| compound | symmetry | system | method | result |
|---|---|---|---|---|
| KCuTe | P63/mmc | - | DD-r2SCANH with spin-orbit coupling | calculated bandgap energy 1.92 eV |
| CaAuAs | P63/mmc | - | r2SCAN+rVV10 | E_form -0.98 eV per atom |
| Hg2Cd3 | P-3m1 | - | r2SCAN+rVV10 | D_calc 11.08 g/cc; crystal binding energy relative to isolated atoms 1.07 eV per atom; density of states at the Fermi level 0.30 per eV per atom |
| orthorhombic LuScCo2Ni2 (101) surface | Imm2 | - | RPBE | N adsorption energy (RPBE) -1.05 eV |
| germanium (111) functionalized with a 2:1 mixed monolayer of hydrogen and SH | - | - | PBEsol | grafting energy E_graft -0.117 eV per site |
| tetragonal AcIrSi (112) surface | I41md | - | r2SCAN | surface energy per unit area 1.01 J m-2 |
| hexagonal BaPdAl | P63/mmc | - | r2SCAN | D_calc 5.33 g/cc; energy relative to the most stable decomposition products 103 meV per atom; crystal binding energy relative to isolated atoms 3.78 eV per atom; density of states at the Fermi level 0.73 per eV per atom |
| orthorhombic Ca2Ru2Al | Cmce | - | r2SCAN | E_form -0.19 eV per atom |
| orthorhombic V2MoO8 | Pmmn | - | HSE06 | calculated bandgap energy 2.26 eV |
| tetragonal Mo5B2As | I4/mcm | - | r2SCAN+rVV10 | E_form -0.31 eV per atom |
| D022 HfAl3 | I4/mmm | (112) surface | PBE | surface energy per unit area 1.52 J m-2 |
| K4Li2BiSb | Pmma | - | HSE06+D3 | cell volume per atom 31.7 Å³ per atom |